MgF2 in Imma, started as C2/m by revPBE+D3(BJ) → energy per atom referenced to the Pa3̄ structure 183.3 meV/atom
cubic HfO₂ in Fm3̄m by PBEsol → energy per atom referenced to the Pa3̄ structure -91.10 meV/atom
zinc blende AlAs by PW91 (remark: doubtful: it includes the strain energy of another functional's geometry) → energy per atom referenced to the Pa3̄ structure -155.3 meV/atom